Computed values

At the PW91 level, Rb$_2$SnBr$_4$Cl$_2$ (I4/mmm, no. 139) (remark: doubtful: it includes the strain energy of another functional's geometry) shows an energy of mixing from Rb2SnBr6 and Rb2SnCl6 in the Fm-3m structure of 3.789 meV/atom.